First-principles data

Calculations on the (001) surface of CrAl4 (space group I4/m) (10.3 Å film) with r²SCAN+SOC yield a density of states within about 0.2 eV of the Fermi level of 0.496 states/eV per atom, a largest spin moment on one atom of 3.660 μB and a largest orbital moment on one atom, in size of 0.013 μB.
Calculations on Hg2 Ir3 Mo2 Ni1 (space group No. 107) with PET-OMat-S (machine-learned potential) yield a shear modulus (Hill average) of 72.47 GPa, a Young's modulus (Hill average) of 192.9 GPa, a highest zone-centre vibration of the computed cell of 227.6 cm⁻¹, an energy of mixing from HgMoIr2 and HgMoNi2 in the P4/mmm structure of -8.944 meV/atom, a Poisson's ratio (Hill average) of 0.331 and a longitudinal speed of sound in a polycrystal of 4.232 km/s.
With PBEsol, we obtain for the (100) surface plane of Te3 Ti2 (space group No. 12) (6.0 Å slab) a surface energy of 0.2 J/m².
Calculations on lutetium incorporated on the magnesium sublattice (site 2 of 2) in Bi1 Mg1 O3 (space group No. 146) (1-in-8 replacement) with LDA (remark: doubtful: it includes the strain energy of another functional's geometry) yield a substitution energy of -2.4 eV.
With mTASK, we obtain for the (11-20) surface plane of Ba2 Ge1 Ni1 (space group No. 160) (8.5 Å slab) a calculated band gap of 0.0 eV.
Calculations on the (11-20) surface plane of Ga1 Si1 Sr1 (space group No. 187) (22.9 Å slab) with r²SCAN yield a work function of 3.7 eV.
With r²SCAN, we obtain for the (11-20) surface of La3Pd2Ag (space group R-3c) (11.5 Å film) a work function of 2.5 eV.
Calculations on a neutral gold antisite on the magnesium site in Ag4 Au3 Mg2 (space group No. 12) (36-atom supercell, elemental reference states) with PBEsol yield a formation energy of 1.1 eV.